Compound & Space group & Theory & Remark & Enthalpy of formation [eV per atom] \\
\hline
Pt4Pd2Ge3 & Amm2 & PBE & - & -0.41 \\
MgZn2S3 & P3m1 & MACE-MPA-0 (machine-learned potential) & - & -1.01 \\
MgTl2As2 & R-3m & PBE+D3(BJ) & - & -0.04 \\
PbSiCSn & P3m1 & r²SCAN & doubtful: it includes the strain energy of another functional's geometry & 0.40 \\